First-principles data

We ran DSH on C20H8S2 (space group P21/c, No. 14) (at 2 GPa) and found that its calculated VBM–CBM gap is 3.2 eV.
When cassiterite (tin dioxide) (+0.8% uniaxial strain along [110]) is calculated with HISS, the calculated VBM–CBM gap is 4.3 eV. When unstrained SnO2 (rutile, P42/mnm) is measured, the band gap is 3.5 eV.